Simulation summary

Q: What does PET-MAD-S 1.6 (machine-learned potential) give for SnPtO2 (space group R-3m)?
A: The softest optical mode frequency at q = 0 (negative if unstable) is 90.50 cm⁻¹.

Task: estimate the hybrid DFT (HSE06) result for Zn3MgSe4 (space group Pm-3m).
Answer: calculated bandgap energy 0.00 eV

Task: estimate the DFT (PBE) result for Bi2SbS3 (space group P-3m1) (under an applied pressure of 2 GPa) (remark: doubtful).
Answer: N(E_F) 0.560 states/eV per atom

Task: estimate the SCAN result for ScLuTe2 (space group R-3m) (remark: doubtful: it includes the strain energy of another functional's geometry).
Answer: formation energy -1.17 eV atom⁻¹

Q: What does DFT (PBE) give for CoMn3 (space group P4/mmm) (under biaxial strain of +1% in the (001) plane) (remark: doubtful)?
A: The electronic DOS in a window of about ±0.2 eV centered on the Fermi energy is 0.918 states/eV per atom, the Fermi-surface average of v_F is 2.187 10⁵ m/s, the degree of spin polarisation around E_F is 66.66 %, the highest spin magnetic moment among all atomic sites is 2.822 μ_B, the E_strain is 1.702 meV atom⁻¹ and the average in-plane stress (tensile positive) is 2.571 GPa.

Task: estimate the PET-OMat-S (machine-learned potential) result for Ag3CsS2 (space group C2/m).
Answer: softest optical mode frequency at q = 0 (negative if unstable) 33.00 cm⁻¹

Task: estimate the DFT (PBE) result for Al2NiTi (space group Fm-3m).
Answer: electronic DOS in a window of about ±0.2 eV centered on the Fermi energy 0.981 states/eV per atom, Fermi-surface average of v_F 2.305 10⁵ m/s and degree of spin polarisation around E_F 21.28 %

Task: estimate the HSEsol result for ZnCdS2 (space group P3m1) (under biaxial strain of -3% in the (0001) plane).
Answer: calculated direct band gap 2.093 eV

Task: estimate the PET-OMat-S (machine-learned potential) result for MnPtAgGe (space group F-43m).
Answer: formation energy -0.08 eV atom⁻¹

Task: estimate the DFT (PBEsol) result for GaBiO3 (space group P6_3/mmc) (remark: without LO-TO splitting).
Answer: ω_max(Γ) 675 cm⁻¹

Task: estimate the DFT (PBEsol) result for Au.
Answer: bulk modulus K 176 GPa
Measurements on it find a bulk modulus of 171.7 GPa (298 K, adiabatic, from single-crystal constants).

Task: estimate the WC result for TiMoN2 (space group P-6).
Answer: electronic DOS in a window of about ±0.4 eV centered on the Fermi energy 0.182 states/eV per atom